Calculated properties

GW (G0W0@r2SCAN) gives BaPbSc₄O₈ (#216) a theoretical bandgap of 4.14 eV.
HSE06 hybrid DFT predicts that ZnCdO4 (P21/c) has a theoretical bandgap of 3.81 eV.
PBEsol+DMFT predicts that full-Heusler MnCo₂Al (biaxially strained by +1.6% in the (110) plane, cell otherwise fixed) has a theoretical bandgap of 0.00 eV.
HSE12s gives Mn3N (P6322) a theoretical bandgap of 0.00 eV.
optB88-vdW predicts that Ni₃FePt₄ (#123) has a theoretical bandgap of 0.00 eV.
GW (G0W0@r2SCAN) predicts that a 2D form of In₂Si₂P₃Br₃ has a theoretical bandgap of 3.17 eV.
evGW0@PBEsol predicts that Sr₂PbS₃ (#71) has a theoretical bandgap of 2.94 eV.
HSE06 hybrid DFT gives SnPtO₄ (#65) (-1.5% equibiaxial strain in (100)) a theoretical bandgap of 1.56 eV.
BEEF-vdW predicts that MgAg2TiSe4 (I-4) has a theoretical bandgap of 1.13 eV.
GGA-PBEsol gives carbonyl sulfide (#160) a theoretical bandgap of 4.65 eV.
WC predicts that RbPbBi (P63mc) (+3% biaxial strain in the (11-20) plane) (remark: doubtful: the gap is so narrow that the bands may be crossed or inverted) has a theoretical bandgap of 0.09 eV.
GGA-PBEsol gives Mg2CuO2Cl2 (I4/mmm) a theoretical bandgap of 0.00 eV.
r2SCAN meta-GGA predicts that Ag2Al (Pmmn) (-1.5% biaxial strain in the (001) plane) has a theoretical bandgap of 0.00 eV.
GGA-PBEsol predicts that YScAu₂Cd₂ (#123) (-1.5% equibiaxial strain in (110)) has a theoretical bandgap of 0.00 eV.
HSE06 hybrid DFT predicts that indium disilicate (#11) (+1.5% axial strain along [100] at fixed cross-section) has a theoretical bandgap of 4.08 eV.
sX-LDA predicts that ScHfNO₂ (#24) (+2% equibiaxial strain in (001)) has a theoretical bandgap of 3.10 eV.